Simulation summary

NiPuBr6 [C2/m, no. 12] by r2SCAN+U+rVV10 -> net spin moment 0.00 μB/atom
AgTcF6 [R-3, no. 148] by DFT-r2SCAN -> net spin moment 0.25 μB/atom
VCo2Ni8 [C2/m, no. 12] by DFT-r2SCAN -> net spin moment 0.65 μB/atom
Na2CeUCl8 [P2/m, no. 10] by r2SCAN+U -> net spin moment 0.33 μB/atom
CsFeGaF6 [C2, no. 5] by r2SCAN+U -> net spin moment 0.44 μB/atom
Ti5Au6Al [Immm, no. 71] by DFT-r2SCAN -> net spin moment 0.42 μB/atom
YPt2O6 [P-31m, no. 162] by DFT-r2SCAN -> net spin moment 0.11 μB/atom
Ta4Nb4V [I4/mmm, no. 139] by DFT-r2SCAN -> net spin moment 0.00 μB/atom
Zr6MnAg [I4/mmm, no. 139] by DFT-r2SCAN -> net spin moment 0.00 μB/atom
ε-Fe5Al8 by DFT-r2SCAN -> net spin moment 0.00 μB/atom
Fe8Ni2Ge [C2/m, no. 12] by DFT-r2SCAN -> net spin moment 2.10 μB/atom
Y3Mn2Sn7 [Cmmm, no. 65] by DFT-r2SCAN -> net spin moment 0.00 μB/atom
TaFe4Zn [F-43m, no. 216] by DFT-r2SCAN -> net spin moment 1.20 μB/atom
Rh8Sn [I4/mmm, no. 139] by DFT-r2SCAN -> net spin moment 0.22 μB/atom
Mn2Ni9Sn [P4/mmm] by DFT-r2SCAN -> net spin moment 0.99 μB/atom
CrIrP [Pnma] by DFT-r2SCAN -> net spin moment 0.00 μB/atom